First-principles data

When S at the coincidence interface of Ir(111) with Ti(0001) (one solute atom per 1.02 nm², matched at 16:13 surface cells, rotated by 13.9°, Ti strained by 2.7% and 2.7%) is calculated with RPBE (remark: the same calculation in r2SCAN missed its lab check; an idealized interface, with no sites tried inside the Ti; the interface's composition is only metastable; a lower structure may exist; a lower, rearranged form isn't counted; the conductor would break within itself first), the effect of solute on work of separation, per solute atom, Rice-Wang (positive = cohesion-enhancing, negative = embrittling), Ir-side fracture surface carrying the solute is -3.28 eV.